We ran PET-OMAD-S+D3(BJ) (machine-learned potential) on MgSiS3 [Cc] and found that its shear modulus (Hill average) is 14.38 GPa, its Young's modulus (Hill average) is 37.52 GPa, its highest zone-centre vibration of the computed cell is 618.9 cm⁻¹, its Poisson's ratio (Hill average) is 0.304, its longitudinal speed of sound in a polycrystal is 4.645 km/s and its transverse speed of sound in a polycrystal is 2.463 km/s.
We ran MACE-MPA-0 (machine-learned potential) on Pt2Ni2GeSi3 [Pm] ((1+1) SL) and found that its shear modulus (Hill average) is 65.46 GPa, its Young's modulus (Hill average) is 172.8 GPa and its highest zone-centre vibration of the computed cell is 359.7 cm⁻¹.
We ran PET-OMat-S (machine-learned potential) on PdCuAu [P2/c] ((2+2) SL) and found that its shear modulus (Hill average) is 35.18 GPa and its Young's modulus (Hill average) is 97.70 GPa.
We ran PBE on SiGe [Pmma] ((2+2) SL) and found that its shear modulus (Hill average) is 54.71 GPa and its Young's modulus (Hill average) is 132.0 GPa.